First-principles data

Within r²SCAN, Gd2UN4 (gadolinium uranium nitride) in Pbam, orthorhombic is found to have a cell volume per atom of 15 Å³/atom. NaIr3B2 in P6/mmm was studied in r²SCAN, where its unscreened free-electron (Drude) plasma energy equals 5.49 eV, its unscreened plasma energy (minimum over polarisation directions) equals 4.81 eV, its first (lowest) plasmon energy equals 8.50 eV, its plasmonic quality factor −ε_1/ε_2 at 633 nm equals 0.15, its total solar absorptance of an opaque surface equals 43 % and its daylight transmission at 10 nm thickness equals 48 %. Within r²SCAN, Pt5Cu6 intermetallic in P1, triclinic is found to have a calculated E_g (with SOC) of 0.00 eV. Within r²SCAN, Au5Sb (gold antimonide) in P4/mmm, tetragonal is found to have a minimum Au–Au interatomic distance of 2.80 angstrom and a nearest-neighbour bond length d(Au–Sb) of 2.91 angstrom. Within HSE06, Nb3ICl7 in P3m1, trigonal is found to have a calculated smallest valence-to-conduction band separation at the same k-point of 1.30 eV. Within r²SCAN, Na4Ce3YS8 (sodium cerium yttrium sulfide) in R-3m, rhombohedral is found to have a density ρ of 3.66 g/cm³. Within r²SCAN, Gd2Fe2I in P63/mmc is found to have a Gd-projected spin moment magnitude from a calculation with spin-orbit coupling of 7.34 μ_B, a Fe-projected spin moment magnitude from a calculation with spin-orbit coupling of 2.34 μ_B and a net spin magnetic moment including spin–orbit interaction of 11.62 μB per formula unit. Within r²SCAN, Ba2SrIr3O12 (barium strontium iridium oxide) in Cm, monoclinic is found to have a total magnetic moment per atom of 0.0 μ_B/atom. Mg5Si2O8F2 in P21/c, monoclinic was studied in r²SCAN, where its elastic stiffness C46 equals 3.9 GPa. Within r2SCAN+rVV10, C10H13IO5S in P-1, triclinic is found to have a calculated band gap of 2.8 eV. CuNi2Fe3P6O24 in R3, rhombohedral was studied in r2SCAN+U, where its nearest-neighbour bond length d(P–O) equals 1.52 angstrom, its nearest-neighbour bond length d(Fe–O) equals 1.90 angstrom, its nearest-neighbour bond length d(Cu–O) equals 1.93 angstrom and its nearest-neighbour bond length d(Ni–O) equals 2.10 angstrom. La2Pd12Si7 (lanthanum palladium silicide) in P-3, trigonal was studied in r²SCAN, where its ω_p equals 2.46 eV, its root mean square (RMS) electron velocity on the Fermi surface equals 3.29 ×10⁵ m/s, its electrical resistivity times electron MFP equals 28.6 ×10⁻¹⁶ Ω m², its minimum plasma energy ħω_p equals 2.22 eV, its ħω_p (max) equals 2.88 eV and its ρλ product along the best axis equals 22.1 ×10⁻¹⁶ Ω m².